First-principles data

## TaW3N4 (tantalum tungsten nitride) (Pmm2), Sn_W center (site 2 of 3), site fraction 1/12
r2SCAN+D3(BJ)+SOC results
remark: doubtful: it includes the strain energy of another functional's geometry
substitution energy: 2.60 eV